{"compound": "orthorhombic perovskite strontium hafnium oxide", "space_group": "No. 62", "method": "DFT-PBEsol", "a [Å]": 5.766, "length of lattice vector b [Å]": 8.115, "length of lattice vector c [Å]": 5.735, "crystallographic density Dx [g/cm³]": 7.775, "average nearest-neighbour interatomic distance [Å]": 2.159, "mean interatomic distance between hafnium and its 6 nearest neighbouring atoms [Å]": 2.071, "experimental value": "a = 4.069 Å (perovskite, pseudocubic cell, on the paper's own axes), density = 7.6 g/cm³ (orthorhombic perovskite)"}